Calculated properties

compound, symmetry, method, remark, energy of mixing from HgZn4SeTe4 and HgMg4SeTe4 in the R3m structure [meV/atom]
monoclinic Zn2Mg2HgSeTe4, No. 8, HSE06 hybrid DFT, doubtful: it includes the strain energy of another functional's geometry, 7.689